First-principles data

When PtRh (P4/nmm) is calculated with PET-OMAD-S (machine-learned potential), the mean atomic volume is 14.2 Å³ per atom.
When Al4As2PSb (R3m) (+2% uniaxial strain along [0001]) is calculated with r²SCAN, the mean atomic volume is 24.1 Å³ per atom.